Compound  Symmetry  Theory  Result
Sr2MnZn2As2O2  I4/mmm  r2SCAN  V_zz at the As nucleus 1.17 ×10²¹ V/m²; η_Q(As) 0.00; size of the As NMR quadrupolar coupling C_Q 8.82 MHz; maximum arsenic nuclear quadrupole resonance (NQR) frequency 4.41 MHz; V_zz at the O nucleus 3.74 ×10²¹ V/m²; η_Q(O) 0.67
Ca2Rh2ZnSn3  Cm  r2SCAN  V_zz at the Zn nucleus 4.99 ×10²¹ V/m²; η_Q(Zn) 0.10; size of the Zn NMR quadrupolar coupling C_Q 14.7 MHz; maximum zinc nuclear quadrupole resonance (NQR) frequency 4.41 MHz
Tl2SrCr2O8  R-3m  r2SCAN  V_zz at the Cr nucleus 0.84 ×10²¹ V/m²; η_Q(Cr) 0.00; size of the Cr NMR quadrupolar coupling C_Q 3.04 MHz; maximum chromium nuclear quadrupole resonance (NQR) frequency 1.52 MHz
GaAtCl  C2/m  r2SCAN+rVV10  V_zz at the Ga nucleus -11.0 ×10²¹ V/m²; η_Q(Ga) 0.56; size of the Ga NMR quadrupolar coupling C_Q 45.5 MHz; maximum gallium nuclear quadrupole resonance (NQR) frequency 23.9 MHz; V_zz at the At nucleus -112 ×10²¹ V/m²; η_Q(At) 0.27
Ba2Mn2S5  P4/mmm  r2SCAN  V_zz at the Mn nucleus 3.55 ×10²¹ V/m²; η_Q(Mn) 0.00; size of the Mn NMR quadrupolar coupling C_Q 28.3 MHz; maximum manganese nuclear quadrupole resonance (NQR) frequency 8.50 MHz
CaAuGa  Imm2  r2SCAN  V_zz at the Ga nucleus 1.16 ×10²¹ V/m²; η_Q(Ga) 0.89; size of the Ga NMR quadrupolar coupling C_Q 4.81 MHz; maximum gallium nuclear quadrupole resonance (NQR) frequency 2.71 MHz
BaSrBiSbO6  P-1  r2SCAN  V_zz at the Ba nucleus -5.92 ×10²¹ V/m²; η_Q(Ba) 0.56; size of the Ba NMR quadrupolar coupling C_Q 33.8 MHz; maximum barium nuclear quadrupole resonance (NQR) frequency 17.7 MHz; V_zz at the Sr nucleus -6.14 ×10²¹ V/m²; η_Q(Sr) 0.25
SrIrIO6  P312  r2SCAN  V_zz at the Sr nucleus -6.04 ×10²¹ V/m²; η_Q(Sr) 0.00; size of the Sr NMR quadrupolar coupling C_Q 44.5 MHz; maximum strontium nuclear quadrupole resonance (NQR) frequency 7.42 MHz; V_zz at the I nucleus 10.1 ×10²¹ V/m²; η_Q(I) 0.00
Zr3Mn2In3  P-62m  r2SCAN  V_zz at the Zr nucleus 6.86 ×10²¹ V/m²; η_Q(Zr) 0.33; size of the Zr NMR quadrupolar coupling C_Q 29.2 MHz; maximum zirconium nuclear quadrupole resonance (NQR) frequency 8.58 MHz; V_zz at the Mn nucleus 1.29 ×10²¹ V/m²; η_Q(Mn) 0.00
TlLaSnCl6  P-31c  r2SCAN+rVV10  V_zz at the Sn nucleus 1.47 ×10²¹ V/m²; η_Q(Sn) 0.00; V_zz at the Cl nucleus -4.57 ×10²¹ V/m²; η_Q(Cl) 0.97; size of the Cl NMR quadrupolar coupling C_Q 9.04 MHz; maximum chlorine nuclear quadrupole resonance (NQR) frequency 5.18 MHz
Nb12Sn3As  Pmmm  r2SCAN  V_zz at the As nucleus -1.94 ×10²¹ V/m²; η_Q(As) 0.04; size of the As NMR quadrupolar coupling C_Q 14.6 MHz; maximum arsenic nuclear quadrupole resonance (NQR) frequency 7.31 MHz
CaOBr2  Cm  r2SCAN  V_zz at the Ca nucleus 2.94 ×10²¹ V/m²; η_Q(Ca) 0.18; size of the Ca NMR quadrupolar coupling C_Q 2.90 MHz; maximum calcium nuclear quadrupole resonance (NQR) frequency 0.620 MHz; V_zz at the O nucleus 23.2 ×10²¹ V/m²; η_Q(O) 0.01